At the r2SCAN+rVV10 level, NpOF4 in I4/m, tetragonal shows a dNN(Np–F) of 2.00 angstrom and a dNN(Np–O) of 2.03 angstrom. According to r2SCAN, W2Ru5SiB2 in P4/mbm has a dNN(Ru–B) of 2.16 angstrom, a dNN(Ru–Si) of 2.47 angstrom and a dNN(W–B) of 2.54 angstrom.